formula; system; theory; smallest N bond length, most stable domain-wall configuration [Å]; net atomic charge of N from Bader analysis, most stable site at the DW [e]; distance from N to its nearest bonded neighbor in the preferred domain [Å]; q_Bader(N) in the preferred domain [e]
N_O defect at the head-to-tail 90° (011) domain wall in Pca21 Hf0.5Zr0.5O2; a twin that exchanges b and c, by the operation (a,c,b), cations ordered in planes that alternate along a, charge -1, defect at (0.25, 0.75, 0.75) of the non-polar parent's cell, 3-fold O site, one defect per 75 Å² of wall; r2SCAN+rVV10; 2.04; -1.73; 2.01; -1.69